First-principles data

(2×1) Si(100) with Cl on every dimer atom, one each, etch step (*Ge)2(*SiCl)SiCl + Cl(g) → (*Ge)2SiCl2 + *SiCl• (Cl• breaking the Si-Si dimer bond; Ge in place of two of the site's Si neighbours), 1.18 nm² surface cell | rev-vdW-DF2//r2SCAN+rVV10 (remark: r2SCAN+rVV10 missed its lab check on barriers; its electronic state is in doubt; other bonds change too; semilocal DFT tends to lower or remove radicals' barriers; the etchant has already bound at the start; the path was followed in a higher electronic state; the saddle covers only part of the step; the saddle may be that of another motion) | reverse barrier: 0.23 eV